{"compound": "RbTlPtF6", "space_group": "P312", "method": "r2SCAN", "electron DOS mass m_de [m0]": 7.8, "effective density of states in the conduction band at 300 K [cm⁻³]": 5.4e+20, "energy offset of the second conduction band from the first [eV]": 0.06, "hole mass [m0]": 12, "m_h* (DOS) [m0]": 16, "N_v at 300 K [cm⁻³]": 1.7e+21}
{"compound": "SrMn(PO4)2", "space_group": "C2/m", "method": "r2SCAN+U", "electron DOS mass m_de [m0]": 15, "effective density of states in the conduction band at 300 K [cm⁻³]": 1.4e+21, "energy separation to the next conduction band of the same spin [eV]": 0.25, "hole mass [m0]": 2.5, "m_h* (DOS) [m0]": 3.8, "N_v at 300 K [cm⁻³]": 1.9e+20}
{"compound": "Ba2HfSe4", "space_group": "P21/m", "method": "r2SCAN+rVV10", "electron DOS mass m_de [m0]": 0.71, "effective density of states in the conduction band at 300 K [cm⁻³]": 1.5e+19, "energy offset of the second conduction band from the first [eV]": 0.55, "hole mass [m0]": 1.1, "m_h* (DOS) [m0]": 2.5, "N_v at 300 K [cm⁻³]": 1e+20}
{"compound": "C11H16BrClNOPt", "space_group": "P-1", "method": "r2SCAN+rVV10", "electron DOS mass m_de [m0]": 4.8, "effective density of states in the conduction band at 300 K [cm⁻³]": 2.6e+20, "energy offset of the second conduction band from the first [eV]": 0.08, "m_h* (DOS) [m0]": 13, "N_v at 300 K [cm⁻³]": 1.1e+21, "E(VB) − E(VB−1) [eV]": 0.11}
{"compound": "MgNiO9P2Sn", "space_group": "Pnma", "method": "r2SCAN+U", "electron DOS mass m_de [m0]": 0.48, "effective density of states in the conduction band at 300 K [cm⁻³]": 8.3e+18, "energy separation to the next conduction band of the same spin [eV]": 0.31, "opposite-spin CB edge relative to the overall CB minimum [eV]": 0.01, "hole mass [m0]": 3.3, "m_h* (DOS) [m0]": 3.5}
{"compound": "C5H9N2O4P", "space_group": "P21", "method": "r2SCAN+rVV10", "electron DOS mass m_de [m0]": 14, "effective density of states in the conduction band at 300 K [cm⁻³]": 1.4e+21, "energy offset of the second conduction band from the first [eV]": 0.00, "hole mass [m0]": 6.9, "m_h* (DOS) [m0]": 15, "N_v at 300 K [cm⁻³]": 1.4e+21}
{"compound": "FeNaO7V2", "space_group": "C2", "method": "r2SCAN+U", "electron DOS mass m_de [m0]": 9.7, "effective density of states in the conduction band at 300 K [cm⁻³]": 7.6e+20, "energy separation to the next conduction band of the same spin [eV]": 0.00, "hole mass [m0]": 13, "m_h* (DOS) [m0]": 12, "N_v at 300 K [cm⁻³]": 9.8e+20}
{"compound": "Au2Cs3O4", "space_group": "C2", "method": "r2SCAN", "electron DOS mass m_de [m0]": 9.1, "effective density of states in the conduction band at 300 K [cm⁻³]": 6.9e+20, "energy offset of the second conduction band from the first [eV]": 0.36, "hole mass [m0]": 6.5, "m_h* (DOS) [m0]": 4.4, "N_v at 300 K [cm⁻³]": 2.3e+20}